Calculated properties

Within PBE, PrTl3 in Pm-3m (remark: not the ground state) is found to have an average DOS within approximately ±0.2 eV of the Fermi level of 1.472 states/eV per atom, a mean Fermi speed of 2.739 10⁵ m/s, a spin polarization near the Fermi level of 54.27 %, a polycrystalline shear modulus in the Voigt-Reuss-Hill approximation of 22.44 GPa, a polycrystalline Young's modulus (Hill) of 56.96 GPa and an elastic stiffness coefficient c11 of 62.85 GPa. A sheet of Mo2S3Se was studied in GFN1-xTB (tight binding), where its computed band-gap energy equals 1.25 eV. Mg3HgSe2Te2 in Pmmm was studied in MS2, where its ΔEf equals -0.77 eV/atom. Within SCAN, HfTa3N4 in P-6m2 is found to have an average DOS within approximately ±0.2 eV of the Fermi level of 0.193 states/eV per atom. Within HSE06, MnO2 in P42nm is found to have a net magnetic moment μ of 0.00 μB/atom. Within PBEsol, HfZr in P-6m2 ((0001) in-plane biaxial strain of +3%) is found to have a volume of 22.8 A^3/atom. Within LDA, Mn2ZrSnO6 in R3 is found to have a ΔEf of -2.29 eV/atom. Within r2SCAN, Pb2ZrTiO6 in P4/mmm is found to have a volume of 13.4 A^3/atom. Within r2SCAN, ZrGeO4 in R-3m is found to have a computed minimum direct band gap of 5.172 eV. A sheet of Bi2Te3 was studied in r2SCAN+D3(BJ), where its CBM depth below vacuum equals 4.24 eV. Within PBEsol0, Cs2SnCl3I3 in R3m is found to have a computed minimum direct band gap of 2.358 eV. Within vdW-DF-C09, Cd5STe4 in R3m (-0.8% [11-20] uniaxial strain) is found to have a computed minimum direct band gap of 0.290 eV. B1 LaTe was studied in PBEsol+SOC, where its average DOS within approximately ±0.2 eV of the Fermi level equals 0.732 states/eV per atom and its mean Fermi speed equals 6.035 10⁵ m/s. P2Se5 in Fdd2 was studied in PET-OMAD-S (machine-learned potential), where its ΔEf equals 0.12 eV/atom. Within PBE+SOC, a sheet of TaW2S3Se3 is found to have an average DOS within approximately ±0.2 eV of the Fermi level of 0.352 states/eV per atom. Within PBE, TaReB4 in P-6m2 is found to have a volume of 9.4 A^3/atom.